Calculated properties

DFT-HSE06 gives Ti5Mo4Ru (space group P4/mmm) a formation energy per atom of -0.15 eV atom⁻¹.
r2SCAN+D3(BJ) gives TiPtS4 (space group P2/m) a formation energy per atom of -0.97 eV atom⁻¹.
DFT-PBEsol gives RbTaBr6 (space group R-3m) a formation energy per atom of -1.30 eV atom⁻¹.
r2SCAN-L predicts that Ag2NiSiTe4 (space group I-42m) (remark: doubtful: it includes the strain energy of another functional's geometry) has a formation energy per atom of -0.04 eV atom⁻¹.
DFT-r2SCAN gives Zr2CoNiSi2 (space group R-3m) a formation energy per atom of -0.31 eV atom⁻¹.
revTPSS predicts that Co3Ni5Sn4 (space group P3m1) (remark: doubtful: it includes the strain energy of another functional's geometry) has a formation energy per atom of -0.15 eV atom⁻¹.
DFT-r2SCAN predicts that RbKNaP (space group P63mc) has a formation energy per atom of -0.38 eV atom⁻¹.
DFT-r2SCAN predicts that SrPtCuZn (space group R3m) has a formation energy per atom of -0.54 eV atom⁻¹.
PET-OMat-S (machine-learned potential) predicts that CdGe3C2 (space group P3m1) has a formation energy per atom of 0.87 eV atom⁻¹.
r2SCAN+D3(BJ) gives Al6Se5S (space group P3m1) a formation energy per atom of -0.85 eV atom⁻¹.
MACE-MPA-0 (machine-learned potential) predicts that Ba3RuO5 (space group Immm) has a formation energy per atom of -2.22 eV atom⁻¹.
RPA@r2SCAN predicts that InBPAs (space group R3m) has a formation energy per atom of -0.01 eV atom⁻¹.